| Crystal | Symmetry | System | Theory | Result |
|---|---|---|---|---|
| ordered CdSe0.5Te0.5 (010) | Cm, No. 8 | thickness t = 11.1 Å | DFT (PBEsol) | surface energy 0.25 J/m² |
| YPd4Al3 | R-3m, No. 166 | Ga_Al defect (7-fold site), 1 of 12 replaced | DFT (PBEsol) | substitution energy 0.34 eV |
| Ru2Co3NiAl6 | Pmmm, No. 47 | neutral Al_Co defect (site 1 of 2), cell size N_atoms = 24 | BEEF-vdW | density of states within about 0.4 eV of the Fermi level 0.405 states/eV per atom; spin polarisation near the Fermi level -0.07 %; net spin moment of the cell 1.132 μB; largest spin moment on one atom 0.415 μB |
| Ti4WGe3 | I4/mcm, No. 140 | - | DFT (PBEsol) | lowest optical phonon at the zone centre (negative if imaginary) 105.0 cm⁻¹ |
| CaPd2P2 | P2/m | neutral Ca vacancy, 30-atom cell | HSE06 hybrid DFT | density of states within about 0.4 eV of the Fermi level 0.239 states/eV per atom |
| UCuO4 (001) | P2_1/c, No. 14 | thickness t = 11.4 Å | r2SCAN meta-GGA | mean distance to the nearest neighbour 1.920 Å; distance between the film's outermost nuclei 9.895 Å; shortest distance between two atoms 1.899 Å |
| Ag2CO3 (silver carbonate) | P2_1/m, No. 11 | P_C defect, 25% P substitution | DFT (PBEsol) | calculated gap between filled and empty levels 0.000 eV |
| CsHg2GaSe4 | I222, No. 23 | - | HSE06 hybrid DFT | lattice constant a 6.689 Å; lattice constant b 8.587 Å; lattice constant c 9.531 Å; density 5.579 g/cm³; mean distance to the nearest neighbour 2.609 Å; shortest distance between two atoms 2.433 Å |